crystal & space group & case & theory & remark & result \\
\hline
gaseous Mn(EtCp)(OH) & - & name: (ethylcyclopentadienyl)(hydroxo)manganese & G0W0@ωB97X-D3(BJ)//ωB97X-D3(BJ) & not checked against measurements & vertical ionization energy from occupied level 31 (counted from the HOMO, degenerate levels as one) 18.1 eV; vertical ionization energy from occupied level 32 (counted from the HOMO, degenerate levels as one) 20.4 eV; vertical ionization energy from occupied level 33 (counted from the HOMO, degenerate levels as one) 22.3 eV; vertical ionization energy from occupied level 34 (counted from the HOMO, degenerate levels as one) 24.7 eV; vertical ionization energy from occupied level 35 (counted from the HOMO, degenerate levels as one) 26.9 eV; vertical ionization energy from occupied level 36 (counted from the HOMO, degenerate levels as one) 28.9 eV \\
an O vacancy with added H near the interface of Al2O3 on Al0.25Ga0.75N(0001) & - & 0.8 Å into the amorphous Al2O3 from interface 1, the Ga face, (0001), of Al0.25Ga0.75N against Al2O3 & HISS & one site in one model; shallow levels aren't counted; the passivant doesn't stay bonded at the defect; a nearby site is lower; a lower state of another sort isn't counted & most stable defect charge state with the Fermi energy at the valence-band maximum of Al0.25Ga0.75N 3 e; most stable defect charge when the Fermi energy is at the bottom of the Al0.25Ga0.75N conduction band 1 e \\
fluorinated (-111) facet of m-HfO2 carrying 18.3 F per square nanometre & - & reaction Hf* + 4 F* + THF(g) → Hf vacancy + HfF4(THF)(g) at a top Hf atom (originally bonded to 6 F; already out on the surface, 6.3 Å from its lattice site), rebuilt surface, 1.31 nm² simulation cell & r²SCAN+rVV10 & not checked against measurements; the surface has many rebuilt forms, and lower ones may exist; the surface is metastable, as it has a lower form & energy of the overall reaction per atom removed 1.49 eV \\
O ingress at the Si-terminated (011) face of IrSi & - & axes b < a < c, the most weakly bound atom of an adsorbed layer of 5.1 O atoms/nm² (4 per cell), with the others left on the surface, from its most stable site up to 2.15 Å deep to that 2.15 to 4.3 Å deep & BEEF-vdW on rescaled rev-vdW-DF2 geometries & not checked against measurements; the layer reconstructs the surface, and other reconstructions may be lower; a whole plane shifted sideways, so it may depend on the slab's size; metastable, as a structure with another adatom moved lies lower; the saddle leads to a state with a displaced host atom; the saddle leads to a state with another adatom moved; not the effective barrier, as the route passes a lower minimum that would trap the atom & transition-state energy relative to the initial state, excluding zero-point energy 1.59 eV \\
silicon dangling bond with two Si neighbors and one O neighbor, near the interface between Si(001) and HfSiO4 & - & 0.6 Å into the Si from interface 2, the lower (001) face of Si against HfSiO4, total charge 0, reaction: Si-F + H2O → Si-OH + HF & r²SCAN+rVV10 & one path at one site in one model; not checked against measurements & forward energy barrier 1.95 eV; backward barrier 1.02 eV; reaction energy 0.93 eV \\
amorphous Ga-Zn-O with Ga:Zn = 5:1 & - & Ga atom (with a share of the trapped electrons; neighbours O at 1.89, 1.90 and 1.94 Å; nearest metal Ga at 2.49 Å; 1.51 Å from the defect) at an O vacancy (charge 0; the missing O was bonded to 3 Ga; nearest metals Ga at 1.5 Å, Ga at 1.5 Å, Ga at 2.4 Å, Ga at 2.9 Å and Ga at 3.3 Å) & r²SCAN & not checked against measurements; a learned potential made the glass; with the core hole its sign may differ & Ga 1s BE shift (initial state only) vs. mean Ga BE of the defect-free film -0.34 eV; Ga 1s binding energy shift without final-state effects, relative to the same atom in the absence of the defect -0.18 eV \\
B4 ZnO & - & complex formed by a copper dopant on a zinc site and a nitrogen dopant on an oxygen site (Cu_Zn–N_O), charge +3, spin 1/2, about Cs symmetry, nucleus: Cu with 2 O at 1.81 Å and 1 N at 1.88 Å, part of the defect, 1.88 Å from the atom with the most spin & HSE & transition-metal guests' couplings missed their lab check; may be spin-contaminated; much of the isotropic part may be the PAW potential's error; the orbital term is left out, and may be large & smallest-magnitude principal value of the ⁶³Cu hyperfine tensor -13.1 MHz; ⁶³Cu principal hyperfine coupling constant (intermediate in magnitude) -250 MHz; largest-magnitude principal value of the ⁶³Cu hyperfine tensor 379 MHz; core spin-polarization contribution to A_iso(⁶³Cu) 143 MHz \\
splitting of adsorbed TaCl5 into adsorbed TaCl4 and one chlorine adatom on Al-terminated Al3Ta(110) with aluminum predeposited at an areal density of 17.2 atoms/nm² & - & slab cell with a surface area of 1.4 nm² & rev-vdW-DF2 & this method missed its lab check on clean surfaces' barriers; an adsorbed state may be short-lived; no saddle was found on the path & proposed-path barrier height above the adsorbed initial state 0.16 eV \\
monoclinic ZnGaInO4 & P2/m & complex formed by a tin dopant on a gallium site and a gallium vacancy (Sn_Ga–V_Ga), cation-ordered cell, M = 1 μB at charge +1, M = 2 μB at charge 0, metastable structure in charge state +1 & r²SCAN & may be a broken-symmetry spin state; one charge is never the lowest (negative U); the spin is unsure; one charge would lose its carrier to a band & generalised configuration coordinate offset ΔQ between the +1 and 0 charge states 1.68 amu^½ Å; peak atomic displacement for the +1/0 charge-state pair 0.09 Å \\
GaN(0001) with OH (θ = 0.75) and H2O (θ = 0.25) coadsorbed on separate surface Ga atoms & - & etch step *Ga + *OH + HF(g) + NH3(g) → *Ga-F + H2O(g) + NH3(g) (HF turning OH into H2O, with NH3 as the proton's relay), 1.05 nm² slab cell & r²SCAN+rVV10 & the polar slab has an unscreened field; the saddle covers only a later part of the step; the saddle may be that of another motion; the surface is metastable, as it has a lower form & zero-point correction to the activation barrier (from an intermediate) -0.07 eV; ZPE correction to ETS (referenced to separated reactants) 0.27 eV \\
clean GaAs(110) surface & - & C atom (bonded to 3 H and N; one of 10 alike) of intact adsorbed Ta(NMe2)5, at a coverage of 0.74/nm² & PBEsol ΔSCF on r²SCAN+rVV10 geometries & not checked against measurements & core-level C 1s binding-energy shift relative to C bonded to 3 H and N in gaseous Ta(NMe2)5 -0.32 eV \\
amorphous In-Zn-O with In:Zn = 1:3 & - & O atom (bonded to 1 In and 3 Zn; 2.98 Å from the defect) at an O vacancy (charge +2; the missing O was bonded to 1 In and 3 Zn; nearest metals Zn at 2.1 Å, Zn at 2.1 Å, In at 2.5 Å, Zn at 2.8 Å and In at 3.3 Å) & HSE06 on r²SCAN geometries & such values missed their lab check; a learned potential made the glass & ¹⁷O C_Q -2.22 MHz \\
amorphous Ga-Zn-O with Ga:Zn = 2:1 & - & O atom (bonded to 2 Ga and 1 Zn; 2.45 Å from the defect) at an O vacancy with one H 2.2 Å away (charge -1; as H on metal; the missing O was bonded to 2 Ga and 1 Zn; the metals nearest to the vacant site are Ga at 1.2 Å, Zn at 1.9 Å, Ga at 2.4 Å, Ga at 2.7 Å and Zn at 3.1 Å) & LAK on r²SCAN geometries & such values missed their lab check; a learned potential made the glass; metals trap two of the electrons & ¹⁷O C_Q 3.80 MHz \\
α-Al2O3 & R-3c & La on Al's site next to interstitial O, charge +2, spin 1, about C1 symmetry, nucleus: O with 3 Al at 1.88 to 2.01 Å and 1 O at 2.10 Å, with the most spin & r²SCAN on HSE06 geometries & - & e²qQ/h for ¹⁷O -7.97 MHz; N↑ − N↓ in the atom's Voronoi cell 0.502 electrons \\
Cl diffusion along the coincidence-site-lattice interface between Cu(111) and Al-terminated α-Al2O3(0001) & - & 13:4 lattice match, 13.9° rotation, strains of -4.2% and -4.2% in Al2O3 & GGA-PBEsol & the same calculation in r2SCAN missed its lab check; an idealized interface; metastable, as the host can rebuild around the defect; the cell's two interfaces act on each other across the thin layer & energy of interstitial or interstitialcy Cl above the most favourable Cl configuration there 0.75 eV \\
monoclinic HfO2 & - & complex formed by a strontium dopant on a hafnium site and a tungsten dopant on a hafnium site (Sr_Hf–W_Hf), charge -1, spin 1/2, about C1 symmetry, nucleus: O with 1 W at 1.91 Å, 1 Hf at 2.07 Å and 1 Sr at 2.46 Å, 1.91 Å from the atom with the most spin & PBEsol on HSE06 geometries & - & isotropic ¹⁷O hyperfine constant A_iso 2.70 MHz; anisotropic part b of the ¹⁷O hyperfine interaction (A∥ = a_iso + 2b) -9.95 MHz; N↑ − N↓ in the atom's Voronoi cell 0.073 electrons \\